DFT results

With DFT (PBEsol), we obtain for lithium on the gold site (LiAu) in AuCu3 in Pmmm (1-in-8 replacement) an energy of substitution of -0.30 eV.

Calculations on indium on the lead site (InPb) (next to 4 S and 2 Se) in PbSnSSe in P2/m (1-in-8 replacement) with DFT (PBEsol) (remark: doubtful) yield an energy of substitution of 0.35 eV.

With optB88-vdW, we obtain for nickel on the zirconium site (NiZr) in baddeleyite (ZrO2) (1-in-8 replacement) (remark: doubtful: it includes the strain energy of another functional's geometry) an energy of substitution of 10.22 eV.

Calculations on europium on the barium site (EuBa) in BaFeO3 in Pm-3m (1-in-7 replacement) with HSE06 hybrid DFT (remark: doubtful: it includes the strain energy of another functional's geometry) yield an energy of substitution of -1.84 eV.

With DFT-LDA, we obtain for cadmium on the magnesium site (CdMg) (next to 4 Ir, 4 Li and 6 Mg) in Li2MgIr in P-43m (1-in-8 replacement) (remark: doubtful: it includes the strain energy of another functional's geometry) an energy of substitution of 0.44 eV.

Calculations on S substituting for O in K2H6PbO6 in R-3 (1 in 24) with r2SCAN meta-GGA yield an energy of substitution of 2.30 eV.

With PET-OMAD-S (machine-learned potential), we obtain for Li substituting for Cu in CoNiCuAl2 in P3m1 (1 in 6) an energy of substitution of 0.36 eV.

With DFT (PBEsol), we obtain for cadmium on the calcium site (CdCa) in Ca6Ag16N in Im-3m (1-in-12 replacement) an energy of substitution of 1.35 eV.

Calculations on Bi substituting for Sc in ScZr3O in Pm-3m (1 in 8) with r2SCAN meta-GGA (remark: doubtful) yield an energy of substitution of 0.08 eV.

Calculations on iron on the nickel site (FeNi) in PtNiCu2 in I4/mmm (1-in-8 replacement) with r²SCAN+rVV10 (remark: doubtful: the cells may be in different spin or electronic states, so their differences needn't come from the stated change) yield an energy of substitution of -0.41 eV.

Calculations on aluminum on the platinum site (AlPt) in Y5Pt2Ag in Fmmm (1-in-8 replacement) with HSE06 hybrid DFT yield an energy of substitution of 2.26 eV.

With r²SCAN+D3(BJ)-ATM+SOC, we obtain for germanium on the aluminum site (GeAl) (4-fold site) in La2Ag4ZnAl3 in C222 (1-in-9 replacement) (remark: doubtful: it includes the strain energy of another functional's geometry) an energy of substitution of -0.29 eV.

Calculations on nickel on the aluminum site (NiAl) in CuHg2AlTe4 in Pmn2_1 (1-in-4 replacement) with HSE06 hybrid DFT (remark: doubtful: it includes the strain energy of another functional's geometry) yield an energy of substitution of 2.32 eV.

Calculations on gold on the copper site (AuCu) (next to 8 Cu and 4 Rh) in Rh2Cu5 in P-1 (1-in-20 replacement) with optPBE-vdW (remark: doubtful: it includes the strain energy of another functional's geometry) yield an energy of substitution of 0.13 eV.

With MACE-MPA-0 (machine-learned potential), we obtain for lead on the magnesium site (PbMg) (12-fold site) in anticotunnite Mg2Si (1-in-16 replacement) an energy of substitution of 1.20 eV.

Calculations on scandium on the lanthanum site (ScLa) in SrLa2O4 in Fd-3m (1-in-8 replacement) with r2SCAN meta-GGA yield an energy of substitution of -0.19 eV.